{"compound": "beta-tin Si", "system": "+3% axial strain in the [110] direction", "method": "DFT-PBEsol", "lowest optical phonon at the zone centre (negative if imaginary) [cm⁻¹]": 116.5}